DFT results

monoclinic LaGaSe2 [P2_1, #4] was studied in PET-OMAD-S (machine-learned potential) (remark: without LO-TO splitting), where its top optical phonon equals 202 cm-1.
Within r²SCAN, Li2InAlSeS3 [P1] (remark: without LO-TO splitting) is found to have a top optical phonon of 430 cm-1.
tetragonal AgCd2GaTe4 [I-42m, #121] (-0.5% (001) biaxial strain) was studied in HSE06 (remark: without LO-TO splitting), where its top optical phonon equals 198 cm-1.
Within optB86b-vdW, orthorhombic HfRhPtAu [Pmmm, #47] (remark: without LO-TO splitting) is found to have a top optical phonon of 194 cm-1.